Task: estimate the HISS result for TaMoNiAl [F-43m, no. 216].
Answer: bulk modulus 209 GPa

Q: What does SOGGA give for Cu2Ag2Al3 [P1, no. 1]?
A: The volume is 14.3 Å³/atom.

Q: What does OFR2 give for AuAgIn(110) surface [I4mm, no. 107] (film thickness 9.0 Å)?
A: The work function is 4.23 eV.

Task: estimate the r²SCAN result for an Au_Co center in Ti2Mn2IrCoGe2 [P-4m2, no. 115] (1/4 substitution).
Answer: substitution energy 1.88 eV

Task: estimate the TM result for Bi substituting for Au in Au2AgAlTe4 [I-42m] (1 in 8) (remark: doubtful: it includes the strain energy of another functional's geometry).
Answer: substitution energy -0.29 eV

Task: estimate the HSE result for a Cu_Mn center in V6MnIn [Pm-3, no. 200] (1/4 substitution).
Answer: density of states within about 0.4 eV of the Fermi level 0.679 states/eV per atom

Q: What does r²SCAN give for a neutral Hf-on-In antisite in Hf2InN [P63/mmc] (32-atom cell, from the pure elements)?
A: The formation energy is 0.68 eV.

Q: What does rSCAN give for InGa3As4 [Pm-3m, no. 221] (remark: doubtful: it includes the strain energy of another functional's geometry)?
A: The energy of mixing from InAs and GaAs in the Fm-3m structure is 33.98 meV/atom.